Computed values

hexagonal Al₂CO (aluminum monoxycarbide) in No. 187, at 6 GPa / PBE0@PBE / computed bandgap energy 3.82 eV